Computed values

formula; space group; system; theory; remark; result
orthorhombic intermetallic MoPt2(001) surface; Immm; 4.1-Å-thick slab; r2SCAN+rVV10; -; density of electronic states g(E) within roughly 0.2 eV on either side of the Fermi level 1.841 states/eV per atom
orthorhombic titanium tantalum silicide TiTaSi4; Amm2; -; r2SCAN+SOC; -; density of electronic states g(E) within roughly 0.2 eV on either side of the Fermi level 0.391 states/eV per atom
rock-salt yttrium antimonide; -; -; PBE; -; density of electronic states g(E) within roughly 0.2 eV on either side of the Fermi level 0.146 states/eV per atom
NbS; P-6m2; (11-20) surface, 6.5 Å film; WC; -; density of electronic states g(E) within roughly 0.2 eV on either side of the Fermi level 0.681 states/eV per atom
tetragonal yttrium scandium nitride YSc2N3; I4/mmm; -; PBEsol; -; density of electronic states g(E) within roughly 0.2 eV on either side of the Fermi level 0.025 states/eV per atom
hexagonal molybdenum phosphide (MoP); P-6m2; (11-20) surface plane, 6.4-Å-thick slab; LDA; -; density of electronic states g(E) within roughly 0.2 eV on either side of the Fermi level 0.739 states/eV per atom
monoclinic intermetallic PdNi5; C2/m; -; PBE; -; "density of electronic states g(E) within roughly 0.2 eV on either side of the Fermi level 1.688 states/eV per atom; spin polarization near E_F -80.62 %; max. atomic spin moment m_s 0.699 μB"
TiVSi4; Amm2; (010) surface, 5.2 Å film; PBEsol; -; density of electronic states g(E) within roughly 0.2 eV on either side of the Fermi level 0.746 states/eV per atom
hexagonal zinc tin nitride (ZnSnN2); P-6m2; -; PBE+D3; doubtful; density of electronic states g(E) within roughly 0.2 eV on either side of the Fermi level 0.102 states/eV per atom
Pt2Mo-type VNi2; -; -; revPBE; -; "density of electronic states g(E) within roughly 0.2 eV on either side of the Fermi level 0.849 states/eV per atom; mean magnitude of the group velocity on the Fermi surface 3.503 10⁵ m/s"
B2 cobalt aluminide(110) surface; -; 18.1-Å-thick slab; PW91; -; density of electronic states g(E) within roughly 0.2 eV on either side of the Fermi level 0.479 states/eV per atom
TiGeSb; -; film, in (100) orientation,, slab thickness of about 7 Å; PBE; -; density of electronic states g(E) within roughly 0.2 eV on either side of the Fermi level 0.747 states/eV per atom